First-principles data

Calculations on NiCo2Sn2 (space group P3m1) with HSE03 yield a near-Fermi-level density of states (DOS, window half-width ≈ 0.2 eV) of 0.383 states/eV per atom, a Voigt–Reuss–Hill shear modulus of 71.65 GPa, a Hill Young's modulus EH of 185.9 GPa, an elastic modulus C11 of 267.8 GPa, an elastic modulus C12 of 143.7 GPa and an elastic modulus C13 of 61.28 GPa.